formula & case & method & remark & result \\
\hline
a-HfO$_2$ surface covered with fluorine at 6.7 atoms/nm² & reaction MoO2Cl2 → MoO2Cl* + Cl* at a full inhibitor layer of butanethiol (bound by BuSH + F* → C4H9S* + HF; 4.2 per nm²), 1.19 nm² cell & HSE06-D3(BJ)//r²SCAN+rVV10 & not checked against measurements; from a constrained structure, not a true saddle; one patch of a glass that a learned potential made; the slab has a lower form & TS energy relative to separated reactants 0.13 eV; activation energy from the adsorbed state 1.32 eV; shift of the transition-state energy by the inhibitor, inhibited less uninhibited surface, each at its best site 1.19 eV \\
bare Ru(0001) & reaction CoCp2 → C10H9Co* + H* (by C-H scission; CoCp2 = bis(cyclopentadienyl)cobalt) at a full inhibitor layer of acetylacetone (enol) (bound by Hacac → C5H7O2* + ½ H2; 2.5 per nm²), 1.57 nm² cell & rev-vdW-DF2//r²SCAN+rVV10 & not checked against measurements; an unconfirmed saddle; the inhibitors move aside, over an unknown barrier & TS energy relative to separated reactants 0.01 eV; activation energy from the adsorbed state 0.91 eV; shift of the transition-state energy by the inhibitor, inhibited less uninhibited surface, each at its best site 1.44 eV \\
a-SiO$_2$ (4.1 OH/nm²) & reaction O-H* + Ru(EtCp)2 → O-Ru(EtCp)* + EtCpH (Ru(EtCp)2 = bis(ethylcyclopentadienyl)ruthenium) at a full inhibitor layer of (dimethylamino)dimethyl(3,3,3-trifluoropropyl)silane (bound by SiMe2(C2H4CF3)(NMe2) + H* → SiC5H10F3* + C2H7N; 2.1 per nm²), less one molecule per cell,, 1.45 nm² cell & HSE06-D3(BJ)//r²SCAN+rVV10 & not checked against measurements; from a constrained structure, not a true saddle; one patch of a glass that a learned potential made; the slab has a lower form & TS energy relative to separated reactants 1.61 eV; activation energy from the adsorbed state 2.81 eV \\
bare tungsten(110) & reaction [C8H17S]* + Hf(NMe2)4 → NMe2* + [C8H17S]Hf(NMe2)3 (Hf(NMe2)4 = tetrakis(dimethylamido)hafnium) at a full inhibitor layer of 1-octanethiol (bound by OctSH → C8H17S* + ½ H2; 6.1 per nm²), 1.48 nm² cell & rev-vdW-DF2//r²SCAN+rVV10 & not checked against measurements; an inhibitor lifts off the surface, over an unknown barrier; from a constrained structure, not a true saddle & TS energy relative to separated reactants 10.41 eV; activation energy from the adsorbed state 10.85 eV \\
NH-terminated TiN(111) (a full NH monolayer on the sites of the next N layer) & reaction N-H* + MoOCl4 → N-MoOCl3* + HCl, 0.93 nm² cell & rev-vdW-DF2//r²SCAN+rVV10 & r2SCAN+rVV10 missed its lab check on barriers; its electronic state is in doubt; the path was followed in a higher electronic state; the saddle may be that of another motion & TS energy relative to separated reactants -0.18 eV \\
bare copper(111) & reaction SiH2(NEt2)2 → C8H21N2Si* + H* (by C-H scission; SiH2(NEt2)2 = bis(diethylamino)silane) at a full inhibitor layer of butanethiol (bound by BuSH → C4H9S* + ½ H2; 6.1 per nm²), 1.48 nm² cell & optB88-vdW//r²SCAN+rVV10 & not checked against measurements; a surface atom is drawn up, over an unknown barrier; from a constrained structure, not a true saddle & TS energy relative to separated reactants 2.59 eV; activation energy from the adsorbed state 3.30 eV; shift of the transition-state energy by the inhibitor, inhibited less uninhibited surface, each at its best site 2.75 eV \\